Computed values

* AuCl$_3$ (space group P2$_1$/c), at 2 GPa: rev-vdW-DF2 (remark: doubtful) hole effective mass (harmonic mean over directions) 1.406 m0
* Mg8SeTe7 (space group Fmm2): TASK hole effective mass (harmonic mean over directions) 0.808 m0
* zircon-type O$_4$VY, +1% biaxial strain in the (100) plane: PBEsol hole effective mass (harmonic mean over directions) 4.224 m0, strain energy E$_s$ 2.421 meV atom⁻¹, average of the two in-plane principal stresses (tension taken as positive) 3.118 GPa
* Cd$_2$Ge$_3$O$_8$ (space group C2/m), -1.2% uniaxial strain along [100]: r²SCAN (remark: doubtful) hole effective mass (harmonic mean over directions) 1.845 m0
* Ba$_2$Cd$_2$Cu$_2$S$_5$ (space group C2/m): r²SCAN hole effective mass (harmonic mean over directions) 0.728 m0, isotropic shear modulus μ (Hill approximation) 23.53 GPa, VRH-averaged elastic modulus E 60.92 GPa, ν$_H$ 0.295, isotropic aggregate V$_P$ 3.969 km/s
* Si2H2Cl4 (space group P21/c): HISS (remark: doubtful) hole effective mass (harmonic mean over directions) 6.120 m0
* BaKP (space group F$\bar{4}$3m): LDA (remark: doubtful) hole effective mass (harmonic mean over directions) 1.114 m0
* rhombohedral Rb$_2$KCu$_3$Bi$_2$ (space group R-3m, rhombohedral): SOGGA hole effective mass (harmonic mean over directions) 0.658 m0
* CuSTeY (space group R$\bar{3}$m): r2SCAN+rVV10 hole effective mass (harmonic mean over directions) 0.240 m0
* C$_{10}$H$_8$N$_2$ (space group P2$_1$/c), +3% uniaxial strain along [001], other dimensions held: rVV10 (remark: doubtful) hole effective mass (harmonic mean over directions) 3.695 m0
* Ba$_2$LaO$_6$Sb (space group Fm$\bar{3}$m), on the lattice of Ba2DySbO6: PBEsol (remark: doubtful) hole effective mass (harmonic mean over directions) 1.139 m0
* AlKSe$_2$ (space group I4/mcm): r²SCAN (remark: doubtful) hole effective mass (harmonic mean over directions) 1.208 m0
* AlTe (space group C2/m): r2SCAN+D3(BJ) hole effective mass (harmonic mean over directions) 0.541 m0
* Al$_4$Se$_2$SiSn (space group I$\bar{4}$): PBEsol hole effective mass (harmonic mean over directions) 0.474 m0
* C$_{10}$H$_4$Cl$_2$N$_2$S (space group P$\bar{1}$), at 6 GPa: HSE06+D3 (remark: doubtful) hole effective mass (harmonic mean over directions) 0.981 m0
* HfO$_4$Si (space group I4$_1$/amd), -1% uniaxial strain along [001]: r²SCAN (remark: doubtful: two programs disagree under PBEsol) hole effective mass (harmonic mean over directions) 2.237 m0
* Mg2SnSiN4 (space group I-42m), at 3 GPa: PBEsol hole effective mass (harmonic mean over directions) 1.440 m0
* O$_2$Pt, 2D sheet, on the lattice of SnO2: optB88-vdW hole effective mass (harmonic mean over directions) 3.183 m0
* Ca$_4$MgTe$_5$ (space group R$\bar{3}$m), at 3 GPa: PBEsol hole effective mass (harmonic mean over directions) 0.318 m0
* GaInO$_8$Ta$_2$ (space group Cm): LDA hole effective mass (harmonic mean over directions) 3.024 m0
* CaSn$_2$Te$_3$ (space group P$\bar{3}$m1), +1% biaxial strain in the (0001) plane: BEEF-vdW hole effective mass (harmonic mean over directions) 0.164 m0, strain energy E$_s$ 1.188 meV atom⁻¹, average of the two in-plane principal stresses (tension taken as positive) 0.554 GPa
* VS2H (space group R3m), +2% uniaxial strain along [1-100]: LDA hole effective mass (harmonic mean over directions) 1.986 m0
* PbZrO3 (space group P21/m), +2.4% uniaxial strain along [010], other dimensions held: r²SCAN (remark: doubtful) hole effective mass (harmonic mean over directions) 1.067 m0
* ScAgOSe (space group P4/nmm): r²SCAN hole effective mass (harmonic mean over directions) 0.588 m0, stiffness matrix element C11 56.24 GPa, stiffness matrix element C12 200.3 GPa, stiffness matrix element C13 50.99 GPa, stiffness matrix element C33 140.7 GPa